Relaxed structures from a DFT study of these cases:
- an As vacancy with added F near the interface of Al2O3 on In-terminated InAs(001)
- an As vacancy near the interface of Al2O3 on In-terminated InAs(001)

They can include metastable forms and reference structures, such as a clean host or a free molecule. Learned potentials proposed many of the starting structures, and made any amorphous part.

A periodic cell (Al62As39FH2In48O104, charge +1, net moment 1 μB), relaxed in r2SCAN:
256
Lattice="12.2171 0 0 0 12.2171 0 -0.1269 -0.2775 28.9809" pbc="T T T"
In 3.292 5.429 0.012
O 10.116 10.033 0.015
In 2.698 0.175 0.32
In 11.928 9.027 0.448
In 8.932 6.123 0.536
In 6.297 8.736 0.503
In 6.164 2.968 0.586
In 9.192 11.854 0.62
As 1.368 4.194 1.43
As 4.419 7.32 1.631
As 1.434 10.576 1.756
As 10.704 1.341 1.903
As 4.396 1.496 1.856
As 10.622 7.412 2.042
As 7.38 10.605 1.986
As 7.528 4.571 2.107
In 0.057 5.808 3.215
In 2.968 8.964 3.185
In 2.835 3.015 3.312
In 9.132 2.935 3.363
In 9.04 9.037 3.366
In -0.002 12.059 3.42
In 5.867 12.151 3.429
In 5.879 6.039 3.462
As 1.465 7.452 4.792
As 1.451 1.431 4.92
As 7.511 1.429 4.869
As 10.68 4.441 4.87
As 4.366 4.465 4.925
As 7.484 7.558 4.911
As 4.401 10.499 4.858
As 10.589 10.561 4.886
In 9.058 5.977 6.314
In 12.124 8.981 6.332
In 5.955 2.94 6.391
In 12.115 2.918 6.435
In 5.987 9.074 6.428
In 2.935 12.066 6.396
In 9.023 12.085 6.377
In 2.917 6.02 6.465
As 4.418 1.41 7.943
As 10.544 1.4 7.913
As 7.506 4.487 7.88
As 10.558 7.495 7.887
As 1.393 10.547 7.906
As 1.383 4.464 7.978
As 4.495 7.53 7.964
As 7.493 10.613 7.968
In 9.027 2.959 9.382
In 9.025 9.014 9.41
In 2.993 9.107 9.435
In 12.077 12.097 9.403
In 5.942 -0.078 9.482
In 2.867 2.91 9.502
In 5.999 5.966 9.475
In 12.04 5.981 9.458
As 1.448 7.521 10.846
As 10.604 10.543 10.938
As 7.466 1.541 10.984
As 4.467 4.393 10.989
As 10.452 4.481 10.999
As 7.502 7.531 10.997
As 1.268 1.406 11.064
As 4.418 10.664 11.055
In 8.768 11.891 12.19
In 2.892 5.967 12.387
In 0.045 9.067 12.409
In 5.94 9.042 12.507
In 2.866 -0.026 12.61
In 11.952 3.01 12.551
In 9.041 6.072 12.575
In 5.938 2.946 12.655
As 4.29 7.546 13.919
As 10.85 7.479 13.854
F 10.336 2.286 13.978
As 1.407 4.42 14.007
As 7.507 10.608 14.013
As 7.389 4.624 14.141
As 1.302 10.672 14.074
As 4.434 1.403 14.225
In 9.309 9.118 15.189
In 8.742 2.8 15.382
In 0.001 5.972 15.544
In 3.176 3.289 15.558
In 5.651 6.06 15.641
H 8.288 7.703 15.645
In 2.883 9.209 15.575
In 5.882 11.917 15.71
O 7.314 1.332 15.949
In 11.847 11.75 15.958
O 4.735 10.11 16.114
O 11.092 9.755 16.302
O 3.979 5.022 16.518
O 10.841 5.082 16.683
O 6.409 7.579 16.881
O 1.379 6.714 17.01
O 3.807 7.691 17.126
Al 5.176 8.781 17.206
O 1.278 0.046 17.277
O 8.377 9.79 17.266
O 2.412 2.608 17.365
O 9.016 2.659 17.4
O 1.797 9.611 17.536
Al 3.03 6.117 17.625
O 9.752 7.676 17.63
Al 7.972 8.057 17.578
Al 7.322 1.345 17.732
Al 9.788 5.906 17.732
O 11.506 1.69 17.77
O 8.146 5.285 17.776
O 6.05 0.084 17.892
Al 10.741 9.139 17.899
Al 0.985 1.642 17.961
Al 1.327 8.066 18.16
O 8.7 0.445 18.428
Al 1.916 11.128 18.442
Al 8.715 10.939 18.534
Al 8.256 3.752 18.573
O 5.763 9.636 18.585
Al 10.032 1.713 18.713
O 6.765 2.765 18.705
O 10.476 10.656 18.801
Al 2.958 3.129 18.987
O 2.617 4.861 18.974
O 12.013 8.443 18.96
Al 5.163 11.245 18.992
O 3.489 11.474 18.955
O 2.456 7.33 19.297
O 7.571 7.685 19.297
O 5.538 5.106 19.418
O 10.007 5.802 19.475
O 1.622 2.114 19.62
O 9.23 2.988 19.851
Al 6.384 6.492 19.897
O 0.825 11.501 19.916
Al 5.831 3.518 20.032
O 8.075 10.201 19.951
O 4.265 2.622 20.082
Al 6.596 9.148 20.189
Al 11.233 11.481 20.174
O 10.653 0.909 20.309
O 0.24 6.171 20.344
O 5.28 7.822 20.328
Al 1.951 5.679 20.443
O 11.571 3.371 20.453
Al 11.152 5.016 20.539
Al 3.575 7.904 20.547
Al 11.66 7.813 20.607
Al 9.085 6.585 20.833
O 5.588 10.777 20.763
O 9.909 8.134 20.948
Al 0.847 2.783 21.061
O 7.476 6.068 21.244
O 2.991 9.413 21.234
Al 10.121 2.368 21.366
Al 8.948 9.718 21.439
Al 1.565 -0.074 21.452
O 3.106 6.506 21.505
O 10.634 10.505 21.536
O 3.322 0.074 21.635
O 5.951 1.076 21.65
Al 4.252 1.634 21.642
O 6.727 3.574 21.561
O 1.722 4.222 21.59
O 10.142 5.518 21.877
O 7.374 8.796 21.928
Al 4.116 10.641 21.92
O 0.329 8.271 21.994
O 0.859 1.388 22.125
Al 6.623 11.731 22.247
O 8.792 1.666 22.346
O 8.301 11.158 22.347
Al 1.694 9.332 22.536
O 0.864 10.924 22.495
Al 7.097 2.17 22.6
Al 7.103 5.142 22.717
O 3.848 2.695 22.928
O 11.022 2.959 22.908
O 5.296 5.159 22.986
Al 4.052 6.403 22.965
O 4.846 7.918 23.14
Al 11.437 10.753 23.118
O 5.384 10.927 23.172
Al 1.514 4.578 23.372
O 0.143 5.615 23.428
Al 6.556 8.153 23.383
Al 9.001 0.195 23.451
O 10.872 0.209 23.509
O 8.486 4.338 23.512
Al 10.459 4.976 23.598
O 3.041 10.382 23.599
Al 12.094 1.689 23.66
O 7.175 0.575 23.786
Al 0.035 7.434 23.816
Al 4.807 3.726 23.912
O 1.809 8.224 23.87
O 2.86 5.573 24.042
O 7.248 6.616 23.97
O 6.363 2.85 24.173
O 11.505 9.361 24.196
O 1.092 3.137 24.286
O 10.481 6.737 24.306
Al 4.283 11.313 24.446
O 6.594 9.078 24.965
O 8.958 11.338 24.95
O 4.506 0.692 25.054
Al 8.361 3.623 25.116
Al 2.701 9.175 25.085
O 0.657 0.894 25.242
Al 6.508 1.282 25.329
O 10.099 4.131 25.326
O 4.524 4.515 25.543
Al 7.51 10.469 25.531
Al 3.428 5.946 25.724
O 0.373 7.514 25.706
Al 7.351 6.403 25.765
O 3.599 7.746 25.782
O 4.235 10.157 25.784
O 8.194 2.006 25.892
Al 1.333 2.457 25.89
Al 12.01 9.271 25.917
Al 10.479 6.91 26.04
O 1.461 10.144 26.022
O 7.284 4.623 26.152
Al 5.235 8.43 26.178
O 6.469 11.737 26.218
O 11.409 10.916 26.427
Al 0.705 11.777 26.42
O 5.87 6.857 26.546
O 8.772 7.12 26.496
Al 4.122 1.393 26.634
Al 9.727 11.178 26.551
O 5.668 2.247 26.713
O 2.785 2.385 26.757
Al 5.691 4.049 26.768
Al 10.918 4.029 26.864
O 8.448 9.969 26.928
O 0.192 3.118 27.027
O 10.76 8.441 26.982
O 2.308 5.637 27.055
O 11.413 5.709 27.078
Al 5.135 10.979 27.118
Al 0.775 6.585 27.179
Al 8.738 1.79 27.6
O 4.067 -0.028 27.749
O 9.541 0.226 27.701
O 5.535 9.396 27.721
Al 9.103 8.576 27.772
O 10.062 2.909 27.937
O 0.968 0.358 28
H 9.086 5.03 28.054
O 5.036 4.261 28.396
O 0.983 7.564 28.56
O 7.564 1.561 28.846
In 11.933 2.033 28.81
O 8.012 7.736 28.937

A periodic cell (Al62As39FH2In48O104, charge +2), relaxed in r2SCAN:
256
Lattice="12.2171 0 0 0 12.2171 0 -0.1269 -0.2775 28.9809" pbc="T T T"
In 3.294 5.448 -0.003
O 8.163 8.012 0.024
In 2.668 0.215 0.333
In 11.885 9.207 0.422
In 6.297 8.749 0.506
In 6.19 2.972 0.568
In 8.971 6.126 0.612
In 9.072 12.019 0.645
As 1.35 4.246 1.406
As 4.408 7.358 1.635
As 4.4 1.539 1.848
As 1.422 10.644 1.79
As 10.712 1.42 1.897
As 10.646 7.542 2.026
As 7.381 10.628 1.996
As 7.513 4.59 2.122
In 0.093 5.92 3.193
In 2.992 9.033 3.198
In 2.85 3.094 3.292
In 5.894 0 3.436
In 9.171 3.023 3.391
In 9.059 9.115 3.411
In -0.003 12.151 3.443
In 5.881 6.093 3.467
As 1.489 7.536 4.803
As 1.469 1.525 4.923
As 7.549 1.502 4.871
As 4.374 4.53 4.935
As 10.709 4.567 4.869
As 7.491 7.623 4.912
As 4.42 10.581 4.867
As 10.602 10.651 4.918
In 9.093 6.093 6.341
In 12.148 9.063 6.346
In 2.967 -0.048 6.401
In 9.049 -0.033 6.415
In 6.006 3.032 6.384
In 12.147 3.035 6.435
In 6.012 9.157 6.436
In 2.958 6.12 6.472
As 4.492 1.495 7.935
As 10.585 1.513 7.925
As 7.515 4.62 7.889
As 10.576 7.618 7.933
As 1.449 10.611 7.9
As 1.416 4.59 7.984
As 4.534 7.62 7.994
As 7.51 10.697 7.983
In 12.127 -0.06 9.367
In 2.987 3.066 9.438
In 9.045 3.094 9.361
In 5.976 -0.005 9.515
In 6.046 6.098 9.543
In 12.092 6.116 9.483
In 9.042 9.148 9.469
In 3.037 9.193 9.47
As 1.443 1.472 10.908
As 7.51 1.637 10.937
As 1.488 7.647 10.926
As 10.502 4.589 10.983
As 10.613 10.705 10.96
As 4.487 4.538 11.053
As 7.534 7.679 11.095
As 4.454 10.74 11.12
In 9.094 0.134 12.33
In 12.053 2.968 12.305
In 0.04 9.241 12.412
In 2.891 6.076 12.506
In 2.945 0.145 12.607
In 5.993 2.997 12.601
In 9.154 6.216 12.587
In 6.025 9.236 12.659
F 10.58 1.555 13.127
As 10.953 7.605 13.893
As 1.397 4.341 13.983
As 7.443 4.699 14.022
As 7.648 10.948 14.034
As 4.31 7.682 14.066
As 1.212 10.972 14.082
As 4.55 1.467 14.267
H 8.002 7.839 15.06
In 9.203 9.142 15.092
In -0.009 5.917 15.478
In 2.88 9.507 15.471
In 3.215 3.292 15.565
In 5.795 6.068 15.639
In 6.029 -0.148 15.825
In 8.51 3.404 15.956
O 7.327 1.655 16.305
O 11.027 9.809 16.276
O 4.73 10.143 16.271
In 12.101 11.588 16.338
O 4.052 5.025 16.447
O 10.551 5.198 16.39
O 6.477 7.651 16.844
O 1.412 6.601 16.945
O 1.708 -0.054 17.303
Al 5.117 8.711 17.264
O 2.508 2.619 17.421
O 7.962 4.952 17.419
O 1.677 9.514 17.428
O 8.563 9.902 17.374
Al 9.465 5.918 17.493
O 9.421 7.665 17.526
O 11.733 1.186 17.645
Al 3.053 6.003 17.572
O 3.878 7.561 17.611
O 9.507 2.907 17.717
Al 10.49 9.131 17.819
Al 7.739 8.371 17.853
Al 7.382 1.344 18.028
Al 1.235 1.495 17.999
O 6.172 0.033 18.064
Al 1.162 7.96 18.061
O 6.111 9.493 18.533
Al 2.071 10.907 18.464
O 8.855 0.569 18.593
Al 8.826 11.064 18.675
Al 10.492 1.882 18.799
O 11.778 8.275 18.775
O 10.571 10.665 18.795
Al 8.491 3.854 18.85
O 7.035 2.786 18.98
O 2.61 4.873 18.979
O 3.667 10.924 18.97
Al 5.34 11.049 19.026
Al 2.969 3.138 19.094
O 9.53 5.47 19.277
O 5.533 5.033 19.445
O 7.557 7.542 19.447
O 2.03 7.368 19.456
O 11.754 3.244 19.632
O 1.736 1.95 19.674
O 0.942 11.375 19.851
Al 6.228 6.452 20.015
O 8.152 10.128 19.99
O 4.339 2.562 20.089
Al 5.881 3.489 20.125
O 9.416 3.12 20.245
O -0.087 5.934 20.176
Al 11.365 11.372 20.179
O 10.814 0.837 20.348
Al 10.833 4.631 20.319
O 5.184 7.835 20.32
Al 6.627 9.066 20.339
Al 1.708 5.655 20.376
Al 3.433 7.823 20.431
Al 11.588 7.631 20.486
Al 8.921 6.541 20.736
O 5.669 10.624 20.792
O 9.863 8.029 20.862
Al 0.607 2.662 20.986
O 2.969 9.325 21.222
O 7.35 6.03 21.327
Al 1.693 -0.173 21.382
O 3.029 6.4 21.416
O 3.441 -0.065 21.543
Al 10.015 2.023 21.488
O 1.497 4.167 21.499
Al 9 9.644 21.492
O 10.661 10.438 21.515
Al 4.286 1.533 21.624
O 6.009 0.973 21.683
O 6.717 3.508 21.676
O 10.036 5.448 21.721
O 0.285 8.132 21.87
Al 4.144 10.48 21.938
O 7.397 8.735 22.005
O 1.054 1.267 22.075
O 11.375 2.759 22.319
Al 6.665 11.64 22.339
Al 1.629 9.224 22.428
O 0.872 10.849 22.393
O 8.362 11.094 22.432
O 8.787 1.605 22.617
Al 7.052 2.086 22.692
Al 7.01 5.1 22.784
O 3.854 2.582 22.907
Al 3.948 6.353 22.903
O 5.197 5.102 22.971
O 4.804 7.851 23.089
Al 11.466 10.752 23.08
O 5.397 10.82 23.191
Al 1.34 4.555 23.274
O -0.026 5.612 23.414
Al 6.496 8.108 23.445
O 10.9 0.198 23.485
Al 0.051 1.571 23.543
O 8.469 4.39 23.527
Al 10.274 5.208 23.523
O 3.046 10.334 23.564
Al 8.997 0.07 23.671
Al -0.038 7.458 23.739
O 1.756 8.176 23.805
O 7.14 0.446 23.885
Al 4.743 3.662 23.902
O 2.73 5.505 23.98
O 7.138 6.558 24.041
O 11.526 9.345 24.104
O 6.325 2.8 24.208
O 0.979 3.099 24.211
O 10.328 6.874 24.213
Al 4.275 11.267 24.439
O 6.549 9.049 25.006
Al 2.686 9.136 25.006
O 4.493 0.649 25.051
Al 8.36 3.613 25.116
O 9.004 11.212 25.122
O 0.761 0.833 25.161
O 10.123 4.121 25.205
Al 6.471 1.229 25.386
O 4.478 4.516 25.515
O 0.247 7.5 25.631
Al 7.48 10.449 25.61
Al 3.314 5.897 25.659
O 3.582 7.689 25.695
Al 1.314 2.437 25.822
Al 7.281 6.359 25.825
Al 11.989 9.29 25.846
O 4.197 10.119 25.78
O 8.179 1.981 25.86
O 1.457 10.106 25.942
Al 10.441 6.956 25.963
O 7.251 4.577 26.163
Al 5.181 8.398 26.22
O 6.42 11.719 26.282
O 11.434 10.928 26.385
Al 0.734 11.751 26.381
O 8.74 7.027 26.518
Al 4.076 1.374 26.614
O 2.79 2.437 26.646
O 5.631 2.221 26.736
O 5.857 6.859 26.663
Al 5.634 4.027 26.754
Al 10.923 4.035 26.765
O 10.596 8.549 26.79
Al 9.771 10.896 26.884
O 0.187 3.115 26.958
O 2.236 5.674 27.041
O 11.354 5.731 27.011
Al 0.706 6.624 27.133
O 8.234 9.889 27.062
Al 5.06 10.954 27.133
Al 8.752 1.752 27.547
O 3.991 -0.034 27.731
O 9.536 0.2 27.702
Al 9 8.476 27.716
O 10.05 2.911 27.825
O 5.406 9.374 27.768
O 0.978 0.382 27.947
H 9.152 5.016 28.148
O 5.008 4.249 28.387
O 0.845 7.761 28.39
In 11.901 2.034 28.741
O 10.025 9.975 28.724
O 7.602 1.539 28.842

A periodic cell (Al62As39FH2In48O104, charge +2), relaxed in r2SCAN:
256
Lattice="12.2171 0 0 0 12.2171 0 -0.1269 -0.2775 28.9809" pbc="T T T"
In 3.28 5.419 0.004
In 2.674 0.179 0.334
In 8.952 6.11 0.537
In 6.301 8.722 0.5
In 11.928 9.055 0.459
In 6.163 2.953 0.572
In 9.179 11.865 0.627
As 1.374 4.184 1.423
As 4.43 7.308 1.616
As 1.452 10.571 1.765
As 10.722 1.33 1.903
As 4.403 1.491 1.851
As 10.644 7.412 2.033
As 7.393 10.591 1.981
As 7.543 4.556 2.082
In 0.101 5.819 3.192
In 3.019 8.971 3.163
In 2.867 3.033 3.299
In 9.175 2.954 3.337
In 5.914 6.045 3.434
In 9.072 9.046 3.354
In 0.035 12.067 3.418
In 5.907 12.168 3.411
As 7.575 1.438 4.834
As 10.726 4.454 4.846
As 1.524 7.455 4.757
As 4.457 10.502 4.83
As 1.497 1.437 4.905
As 4.417 4.472 4.904
As 7.526 7.558 4.885
As 10.635 10.563 4.872
In 6.04 2.966 6.34
In 9.124 6.005 6.283
In -0.018 8.985 6.283
In 9.092 12.112 6.347
In 12.161 2.926 6.402
In 2.984 6.045 6.43
In 6.052 9.092 6.397
In 3.008 12.079 6.356
As 7.563 4.53 7.845
As 10.642 7.519 7.847
As 4.546 1.397 7.871
As 10.608 1.416 7.902
As 1.458 4.471 7.92
As 4.563 7.552 7.939
As 1.485 10.535 7.857
As 7.571 10.629 7.926
In 9.065 2.993 9.334
In 12.172 12.075 9.328
In 3.021 2.934 9.364
In 12.122 5.989 9.388
In 3.087 9.133 9.414
In 9.145 9.079 9.354
In 6.061 -0.057 9.453
In 6.076 6.017 9.456
As 1.539 7.512 10.797
As 1.475 1.382 10.89
As 4.552 4.396 10.932
As 10.549 4.486 10.932
As 7.634 7.599 10.933
As 10.678 10.607 10.913
As 7.565 1.547 10.95
As 4.538 10.687 11.04
In 9.171 0.024 12.311
In 12.107 2.902 12.29
In 2.944 5.925 12.329
In 0.055 9.028 12.28
In 3.057 0.098 12.542
In 9.16 6.113 12.474
In 6.23 9.228 12.468
In 6.02 2.933 12.581
F 10.652 1.462 13.07
As 4.627 7.448 13.68
As 10.88 7.531 13.831
As 1.408 4.385 13.936
As 1.527 10.571 13.884
As 7.401 4.723 13.99
As 7.697 10.894 14.03
As 4.505 1.498 14.25
In 3.274 9.072 15.144
In 9.279 9.143 15.107
In -0.014 5.944 15.462
In 3.175 3.37 15.569
In 5.71 6.06 15.642
H 8.19 7.819 15.581
In 5.976 -0.135 15.769
In 8.438 3.408 15.869
O 4.87 10.159 16.046
In 0.391 10.948 16.126
O 7.203 1.655 16.151
O 11.05 9.643 16.327
O 10.717 5.017 16.474
O 3.963 5.14 16.508
O 1.305 6.749 16.95
O 6.379 7.582 16.938
O 3.735 7.837 17.017
Al 5.172 8.846 17.202
O 1.381 0.087 17.364
O 2.423 2.666 17.376
O 8.595 9.708 17.432
O 8.06 5.04 17.451
O 9.12 2.711 17.637
Al 9.67 5.786 17.57
Al 2.966 6.227 17.597
O 9.655 7.521 17.625
O 1.535 9.744 17.577
Al 7.923 8.052 17.659
Al 7.342 1.433 17.9
O 11.54 1.718 17.923
Al 10.511 9.11 17.922
O 6.089 0.129 17.978
Al 1 1.688 17.988
Al 1.178 8.116 18.085
O 8.707 0.462 18.518
O 5.888 9.654 18.558
Al 8.757 10.974 18.645
Al 1.934 11.156 18.591
Al 8.381 3.829 18.826
Al 10.081 1.697 18.856
O 6.843 2.85 18.866
O 11.859 8.378 18.91
O 10.51 10.664 18.858
Al 2.963 3.197 19.003
O 2.567 4.926 18.96
Al 5.231 11.236 19.029
O 3.553 11.327 18.975
O 2.378 7.418 19.196
O 5.47 5.117 19.449
O 9.643 5.426 19.357
O 7.567 7.563 19.362
O 1.664 2.139 19.643
Al 6.25 6.505 19.987
O 8.068 10.17 19.999
O 0.847 11.512 20.009
O 4.26 2.638 20.094
O 9.212 2.891 20.073
Al 5.809 3.55 20.102
O 0.07 6.103 20.229
Al 6.566 9.162 20.247
O 5.19 7.883 20.27
Al 11.254 11.435 20.255
O 10.66 0.844 20.443
Al 1.821 5.669 20.431
O 11.562 3.327 20.48
Al 10.988 4.92 20.479
Al 3.472 7.938 20.497
Al 11.595 7.778 20.577
Al 8.926 6.576 20.749
O 5.583 10.738 20.791
O 9.846 8.074 20.852
Al 0.848 2.775 21.071
O 2.925 9.434 21.222
O 7.356 6.064 21.303
O 3.005 6.536 21.447
Al 10.113 2.284 21.501
Al 8.925 9.688 21.489
Al 1.553 -0.067 21.556
O 3.313 0.059 21.643
Al 4.238 1.621 21.641
O 6.689 3.576 21.633
O 1.679 4.242 21.595
O 10.611 10.432 21.589
O 5.939 1.056 21.665
O 10.039 5.54 21.801
O 0.307 8.233 21.932
Al 4.087 10.61 21.945
O 7.345 8.76 21.951
O 0.854 1.408 22.177
Al 6.603 11.722 22.306
O 8.278 11.133 22.395
O 8.76 1.645 22.475
Al 1.634 9.318 22.519
O 0.816 10.917 22.55
Al 7.061 2.154 22.643
Al 7.033 5.132 22.779
O 3.809 2.673 22.924
Al 3.96 6.412 22.926
O 10.994 2.958 22.965
O 5.206 5.161 22.976
O 4.796 7.914 23.061
Al 11.391 10.745 23.173
O 5.354 10.901 23.193
Al 1.439 4.59 23.377
O 0.064 5.622 23.378
Al 6.492 8.134 23.407
Al 8.961 0.167 23.53
O 10.84 0.201 23.549
O 8.462 4.365 23.537
Al 10.379 5.001 23.571
O 3.017 10.373 23.595
Al 12.078 1.699 23.711
O 7.116 0.538 23.831
Al -0.018 7.429 23.811
O 1.769 8.213 23.845
Al 4.753 3.716 23.909
O 2.789 5.583 24.027
O 7.156 6.596 24.015
O 6.318 2.848 24.19
O 11.478 9.313 24.185
O 1.061 3.159 24.318
O 10.42 6.741 24.29
Al 4.252 11.304 24.466
O 6.538 9.062 24.983
O 8.926 11.296 24.995
O 4.461 0.687 25.07
Al 8.344 3.627 25.14
Al 2.668 9.162 25.067
O 0.646 0.902 25.26
O 10.066 4.152 25.346
Al 6.468 1.273 25.361
O 4.478 4.513 25.536
Al 7.462 10.449 25.568
Al 3.376 5.936 25.708
O 0.348 7.491 25.684
O 3.581 7.73 25.74
Al 7.298 6.392 25.808
O 4.19 10.147 25.8
O 8.164 1.998 25.896
Al 1.312 2.471 25.918
Al 11.989 9.247 25.913
Al 10.431 6.89 26.03
O 1.432 10.129 26.002
O 7.241 4.611 26.166
Al 5.192 8.419 26.212
O 6.424 11.726 26.243
O 11.387 10.902 26.392
Al 0.681 11.764 26.421
O 8.732 7.103 26.508
O 5.833 6.855 26.611
Al 9.704 11.119 26.602
Al 4.083 1.389 26.651
O 5.633 2.239 26.731
O 2.764 2.403 26.784
Al 5.644 4.041 26.767
Al 10.884 4.035 26.883
O 10.717 8.434 26.94
O 0.163 3.127 27.046
O 8.386 9.944 26.967
O 2.276 5.639 27.053
O 11.385 5.716 27.084
Al 5.087 10.97 27.138
Al 0.745 6.589 27.174
Al 8.724 1.768 27.599
O 9.537 0.212 27.701
O 5.488 9.391 27.743
O 4.025 -0.031 27.759
Al 9.089 8.558 27.779
O 10.034 2.896 27.943
O 0.946 0.343 27.999
H 9.098 5.034 28.042
O 5.013 4.251 28.4
O 0.964 7.62 28.513
O 7.553 1.521 28.846
In 11.91 2.017 28.807
O 10.007 9.784 28.945
O 8.029 7.729 28.966
